Calculated properties

GGA-PBEsol predicts that Zr4PdAg (Cmmm) has a density of states within about 0.2 eV of the Fermi level of 0.561 states/eV per atom, a shear modulus (Hill average) of 43.59 GPa, a Young's modulus (Hill average) of 117.0 GPa, a Drude plasma energy (mean over directions) of 3.733 eV, a resistivity times mean free path, ρλ (mean over directions) of 19.25 10⁻¹⁶ Ω m² and a Poisson's ratio (Hill average) of 0.343.
r²SCAN+rVV10 predicts that Sr3PdAs4 (Immm) has a density of states within about 0.2 eV of the Fermi level of 0.235 states/eV per atom.
HISS gives Pd$_{5}$Mg (#65) (at 4.5 GPa) a density of states within about 0.2 eV of the Fermi level of 0.513 states/eV per atom.
WC predicts that Ru$_{5}$NiCo$_{2}$ (#139) has a density of states within about 0.2 eV of the Fermi level of 1.325 states/eV per atom, a spin polarisation near the Fermi level of 1.26 % and a largest spin moment on one atom of 0.759 μB.
optB88-vdW predicts that AlCuRu (#129) has a density of states within about 0.2 eV of the Fermi level of 0.733 states/eV per atom.
WC gives DyY2Si6 (R-3m) (remark: doubtful: the run may have ended in a false, metastable or unconverged electronic or spin state) a density of states within about 0.2 eV of the Fermi level of 3.084 states/eV per atom and a largest spin moment on one atom of 0.000 μB.
GGA-PBEsol predicts that TiNaPoTe (#166) has a density of states within about 0.2 eV of the Fermi level of 0.548 states/eV per atom, a spin polarisation near the Fermi level of 39.52 % and a largest spin moment on one atom of 0.753 μB.
optB86b-vdW predicts that Pd$_{2}$LaBaP$_{2}$ (#164) (at 3 GPa) has a density of states within about 0.2 eV of the Fermi level of 0.268 states/eV per atom.